InGaZnO4 quenched into the amorphous state at 270 K ps⁻¹, Zn atom (bonded to 5 O at 1.97 to 2.12 Å), melt-quench model no. 6, without defects
functional: r2SCAN with semicore states
remark: such values missed their lab check; a learned potential made the glass; the sign means little, as η is near 1
⁶⁷Zn quadrupolar coupling constant C_Q: 5.9 MHz

amorphous oxide with a metal composition of In:Ga:Zn = 2:2:1, Zn atom (bonded to 4 O; 3.90 Å from the defect) at interstitial H (charge -1; as H on metal; nearest metals Zn at 1.7 Å, Ga at 1.7 Å, Ga at 3.1 Å, Ga at 3.4 Å and Zn at 3.5 Å)
functional: LAK on r2SCAN geometries
remark: such values missed their lab check; a learned potential made the glass; usually not the lowest form at this charge
⁶⁷Zn quadrupolar coupling constant C_Q: -40.9 MHz

amorphous oxide with a metal composition of In:Ga:Zn = 5:1:3, Zn atom (bonded to 4 O; to 5 O without the defect; 3.11 Å from the defect) at interstitial H (charge -1; as H on metal; nearest metals Zn at 1.7 Å, In at 1.8 Å, Zn at 2.6 Å, Zn at 3.1 Å and Ga at 3.2 Å)
functional: HSE06 on r2SCAN geometries
remark: such values missed their lab check; a learned potential made the glass; usually not the lowest form at this charge
⁶⁷Zn quadrupolar coupling constant C_Q: -19.3 MHz

amorphous In-Zn oxide (In:Zn = 1:3), Zn atom (with a share of the trapped electrons; neighbours O at 1.94, 2.06 and 2.33 Å; nearest metal Zn at 2.44 Å; 2.71 Å from the defect) at interstitial H (charge -1; as a hydroxyl; nearest metals Zn at 2.2 Å, Zn at 2.4 Å, Zn at 2.4 Å, In at 2.6 Å and Zn at 2.7 Å)
functional: r²SCAN
remark: such values missed their lab check; a learned potential made the glass; it may ionize in a larger cell; metals trap two of the electrons, and in HSE06 such forms are almost never as stable as charge +1; includes a lasting rearrangement of the glass
⁶⁷Zn quadrupolar coupling constant C_Q: -24.3 MHz
quadrupole asymmetry parameter η: 0.85